1. bare rutile SnO2(110), ordered monolayer of the carboxylic acid C7H5F9O2 (R-COOH → RCOO* + H*, R = 1H,1H,2H,2H-perfluorohexyl, H* on a surface anion), molecular coverage 3.11 nm⁻², 2 per periodic cell: r2SCAN+rVV10 on rev-vdW-DF2 geometries (remark: not checked against measurements; sensitive to the slab's thickness) ΔE_rxn per molecule (vs uncoated surface + gas, negative if favourable) -3.15 eV
2. bare w-ZnO(10-10), ordered monolayer of the carboxylic acid C12H22O2 (R-COOH → RCOO* + H*, R = undec-10-enyl, H* on a surface anion), molecular coverage 4.47 nm⁻², 3 per periodic cell: BEEF-vdW on rev-vdW-DF2 geometries (remark: not checked against measurements) ΔE_rxn per molecule (vs uncoated surface + gas, negative if favourable) -2.55 eV
3. pristine (100) face of ZrN, ordered monolayer of the amine C4H11N (R-NH2 → RNH2*, R = butyl), molecular coverage 4.77 nm⁻², 1 per periodic cell: r2SCAN+rVV10 on rev-vdW-DF2 geometries (remark: not checked against measurements) ΔE_rxn per molecule (vs uncoated surface + gas, negative if favourable) -1.25 eV, work function of the bare surface 2.28 eV
4. pristine (111) facet of Au, ordered monolayer of the amine C18H39N (R-NH2 → RNH2*, R = octadecyl), molecular coverage 5.49 nm⁻², 2 per periodic cell: rev-vdW-DF2 (remark: not checked against measurements; without the herringbone reconstruction; not every molecule is bonded to the surface) ΔE_rxn per molecule (vs uncoated surface + gas, negative if favourable) -2.06 eV, SAM formation energy per area vs the unfunctionalized surface and gas-phase precursor (favorable when negative) -11.3 eV/nm²
5. bare tetragonal SrTiO3(001), SrO-ended, ordered monolayer of the amine C4H11N (R-NH2 → RNH2*, R = butyl), molecular coverage 3.3 nm⁻², 1 per periodic cell: r2SCAN+rVV10 on rev-vdW-DF2 geometries (remark: not checked against measurements) ΔE_rxn per molecule (vs uncoated surface + gas, negative if favourable) -1.13 eV
6. pristine (111) facet of Rh, ordered monolayer of the carboxylic acid C7H6O2 (R-COOH → RCOO* + ½ H2, R = phenyl), molecular coverage 4.6 nm⁻², 2 per periodic cell: optB88-vdW on rev-vdW-DF2 geometries (remark: not checked against measurements) ΔE_rxn per molecule (vs uncoated surface + gas, negative if favourable) -1.40 eV
7. adsorbate-free hexagonal-phase La2O3(0001), ordered monolayer of the carboxylic acid C11H5F17O2 (R-COOH → RCOO* + H*, R = 1H,1H,2H,2H-perfluorodecyl, H* on a surface anion), molecular coverage 2.99 nm⁻², 2 per periodic cell: optB88-vdW on rev-vdW-DF2 geometries (remark: not checked against measurements; includes a rearrangement of the surface) ΔE_rxn per molecule (vs uncoated surface + gas, negative if favourable) -3.04 eV
8. pristine (111) facet of Ir, ordered monolayer of the amine C10H6F17N (R-NH2 → RNH2*, R = 1H,1H,2H,2H-perfluorodecyl), molecular coverage 2.62 nm⁻², 1 per periodic cell: optB88-vdW on rev-vdW-DF2 geometries (remark: not checked against measurements; a thicker slab probably binds a little more strongly) ΔE_rxn per molecule (vs uncoated surface + gas, negative if favourable) -2.44 eV